Computed values

bare TiN(100), reaction Mo(MeCp)(CO)2(NO) → O* + C8H7MoNO2* (Mo(MeCp)(CO)2(NO) = dicarbonyl(methylcyclopentadienyl)(nitrosyl)molybdenum) at a full inhibitor layer of bis(dimethylamino)dimethylsilane (bound by SiMe2(NMe2)2 → SiC4H12N* + C2H6N*; 1.1 per nm²), less one molecule per cell,, 1.78 nm² cell / r²SCAN+rVV10 (remark: an unconfirmed saddle; its electronic state is in doubt) / Bader partial charge on the reacting N atom in the transition-state structure -0.82 e / Bader partial charge on the reacting O atom in the transition-state structure -0.81 e
amorphous In₂O₃, In atom (neighbours O at 2.11, 2.13, 2.16, 2.17 and 2.30 Å; H at 1.89 Å; nearest metal In at 3.16 Å; 1.89 Å from the defect) at interstitial H (charge -1; as H on metal; nearest metals In at 1.9 Å, In at 2.0 Å, In at 2.9 Å, In at 3.1 Å and In at 3.1 Å) / LAK on r²SCAN geometries (remark: such values missed their lab check, which had only other elements; a learned potential made the glass; usually not the lowest form at this charge) / QCC C_Q for In-115 -107 MHz / electric field gradient asymmetry parameter 0.70
amorphous InGaZnO4 of low density (4.75 g/cm³), O atom (bonded to 2 In and 1 Ga at 1.84 to 2.16 Å), defect-free, quenched sample 8 / HSE06 on r²SCAN geometries (remark: such values missed their lab check; a learned potential made the glass) / oxygen-17 quadrupolar coupling C_Q 3.74 MHz
MgO(100) (clean surface), surface O atom (bonded to 4 Mg, and to Ti of the adsorbate; 0.5 Å above the adsorbate-free surface's top heavy atom) beside intact adsorbed TiCl4, coverage 0.71 per nm² / r²SCAN on r²SCAN+rVV10 geometries (remark: a bond of the surface opens) / ground-state partial charge on O from Bader analysis -1.32 e / atoms-in-molecules (AIM) charge on O with the core vacancy present and its charge counted -0.83 e
interstitial hydrogen near the interface between SiO₂ and Si(110), 7.5 Å into the Si from interface 2, bonded to 2 Si at charge +1, bonded to 1 Si at charge -1 / TASK (remark: one site in one model; shallow levels aren't counted) / q(EF = E_VBM), Si 1 e / q(EF = EC), Si -1 e
solid C3H12BN (SMILES [BH3-][N+](C)(C)C), molecular crystal, space group R3m, 1 formula unit per primitive cell / rev-vdW-DF2 / mean bond length ⟨d(B–N)⟩ 1.617 Å / closest intermolecular B···H contact 2.95 Å / closest intermolecular C···H contact 2.94 Å / shortest intermolecular H···H distance 2.49 Å
Cd₂AuAg (Fm-3m), r2SCAN structure / LAK + Boltzmann transport with a constant relaxation time (remark: the same calculation in r2SCAN missed its lab check on Hall coefficients for a constant mean free path; the lattice has imaginary phonons at 295 K in one or more functionals) / ordinary RH at 295 K (low-field limit, negative if electron-like) 0.372 ×10⁻¹⁰ m³/C
polar Pca2₁ Hf₀.₅Zr₀.₅O₂ containing Ca on 3.12% of cation sites together with compensating O-site vacancies on 1.56% of O sites, (001) film at -1% biaxial strain, one quasi-random Zr16Hf15CaO63 cell, single domain, axis 1 the long one and 3 along the polarization as counted from fluorite / r²SCAN (remark: not checked against measurements) / C44 88 GPa / C55 86 GPa / C66 125 GPa
gas-phase dissociative electron attachment e⁻ + Rh(dmae) → Rh + dmae⁻, dmae: 2-dimethylaminoethoxo / ωB97M-V//ωB97X-D3(BJ) (remark: not checked against measurements; a ground state's spin is unsure; spin-contaminated; an atom's spin-orbit lowering may be too small) / thermodynamic threshold energy at 0 K 1.67 eV
gas-phase reaction SnEt4 → SnHEt3 + C2H4 / PBE0-D3(BJ) / modulus of the imaginary harmonic frequency of the transition structure 1027 1/cm / d(C-H) of the breaking bond in the transition state 1.408 Å / d(Sn-C) of the breaking bond in the transition state 2.573 Å / forming Sn-H bond length in the transition state 1.910 Å
H abstraction from adsorbed SiH₂OC(CH₃)(CHC(CH₃)(O)), giving SiHOC(CH₃)(CHC(CH₃)(O))* + H*, on Co/Si-terminated CoSi₂(110) / harmonic transition-state theory on RPBE//rev-vdW-DF2 / decadic logarithm of the forward rate coefficient in s⁻¹ at 200 °C 11.7 / decadic logarithm of the forward rate coefficient in s⁻¹ at 300 °C 12.0 / decadic logarithm of the forward rate coefficient in s⁻¹ at 400 °C 12.3 / lg(k_rev/s⁻¹) at 300 °C, site-normalised, unit coverages 13.1
Gd,Ta co-doped antipolar orthorhombic Pbca ZrO₂ with 3.12% Gd and 3.12% Ta on the cation sites, stress-free, one quasi-random Zr30GdTaO64 cell / r²SCAN+rVV10 / effective coordination number of Gd 6.9 / mean interatomic distance from Gd to its bonded neighbors 2.294 Å / effective coordination number of Zr 6.8 / mean interatomic distance from Zr to its bonded neighbors 2.150 Å / effective coordination number of Ta 6.7 / mean interatomic distance from Ta to its bonded neighbors 2.051 Å
amorphous SiO₂ with a surface OH density of 4.1 nm⁻², band of the antisymmetric Hf-Cl stretch of Cl bonded to Hf (mixed with the torsion of OH bonded to Si; one mode per cell) at the reacting site after the step O-H* + HfCl4 → O-HfCl3* + HCl, 1.5 nm² cell / GGA-PBEsol (remark: not checked against measurements; one small patch, and a learned potential made the glass; the product may have lower forms; less sure, as it couples to atoms that were held; rough, from few k-points) / infrared intensity per cell, sum of the two in-plane polarizations 15 km/mol
single W atom on freestanding 1H-phase WSe₂ monolayer with two Se vacancies on opposite faces at nearest sites, at the transition state for passing through / r²SCAN+rVV10 / distortion energy of the sheet 4.34 eV
hydrogen transfer from adsorbed CHNH₂ to the Si-terminated TiSi(210) surface (b < c < a setting) to form adsorbed CNH₂ / r²SCAN+rVV10//rev-vdW-DF2 (remark: not checked against measurements) / reaction energy for separately adsorbed reactants and products 0.42 eV
bond cleavage in isolated SeCl(NCO)⁻ giving SeCl + NCO⁻ / ωB97M-V//ωB97X-D3(BJ) (remark: not checked against measurements) / dissociation energy (T = 0 K) 1.24 eV
hafnium zirconate (Cmmm), Pb_Hf defect, with the pure elements as reservoirs / rev-vdW-DF2 with HSE06 band edges (remark: not checked against measurements) / formation energy for EF in the middle of the band gap 8.36 eV / defect charge state q (EF at midgap) 0.00 e
zinc-blende AlAs (F-43m), Cl on As's site, charge +2, no free-carrier scattering / PBEsol (partly with r²SCAN force constants) + T-matrix and Boltzmann transport (remark: the same calculation in r2SCAN missed its lab check on dopants that give free carriers; the defect's scattering is probably a little low; rough, as an atom is too loosely held to be harmonic) / defect density required to reduce the lattice thermal conductivity by 10% at 300 K 1.4e+18 cm^-3 / defect density required to reduce the lattice thermal conductivity by 50% at 300 K 2.5e+19 cm^-3
B-Nb2O5 (C2/c), As on O's site, on the 8f site with 2 Nb neighbours at a mean 1.94 Å / DD-RSH-CAM (remark: a lower state may be missing; an unsure finite-size correction; this method missed its lab check) / (+5/+3) thermodynamic transition level above the valence band edge 3.81 eV / (+5/+3) thermodynamic transition level below the conduction band edge 1.16 eV
Al₂O₃ on Si₃N₄ (both amorphous), N atom (bonded to 2 Si at 1.69 to 1.79 Å and 2 Al at 1.88 to 1.94 Å; 0.4 Å into the amorphous Si3N4 from the interface) in a stack / HSE (remark: one small model of the interface) / ground-state IAO charge of N -1.12 e
interstitial H in amorphous In-Ga-Zn-O with an In:Ga:Zn atomic ratio of 1:3:6, 154-atom sample no. 5, Fermi level at the conduction band minimum, against ½H2 / r²SCAN (remark: a learned potential made the glass; not checked against measurements) / ΔEf of the most stable configuration among the sites, q = +1 -0.95 eV / E_form at the most stable site (q = -1, hydride only for q = -1) 0.82 eV
one Fe atom on free-standing graphene with a divacancy whose 4 rim atoms are alternately substituted by N and O, where it lands / r²SCAN+rVV10 (remark: the spin state depends on the k-mesh) / m_Hirshfeld(Fe) 1.68 μB / total magnetic moment 2 μB
a regular Ge-Ge bond near the interface of nitrided GeO2 on Ge(001), 1.1 Å into the Ge from interface 2, total charge 0, reaction: among the atoms of Ge-Ge + H2O, a step that breaks Ge-Ge and O-H and forms Ge-H and Ge-H / r²SCAN (remark: one path at one site in one model; not checked against measurements) / initial-state energy relative to the isolated neutral site and gas-phase H₂O -0.06 eV / EFS − E(site⁰) − E(H₂O, gas) 0.85 eV
aqueous cleavage of the Si-O bond of Si(CH3)3-OSiH3 (a cluster model of a low-k organosilicate) by HF with acetic acid, 3 further explicit waters, etchant at 1 mol/L, its parts already together, direct path with no adduct / LC-ωPBE-D3(BJ)/SMD//B3LYP-D4 (remark: this method missed its lab check) / largest free energy barrier at 25 °C measured from the reactants or any preceding minimum 94.5 kJ mol⁻¹ / log10(k_Eyring/s⁻¹) per bond at 25 °C with 1 mol/L pre-associated etchant -3.8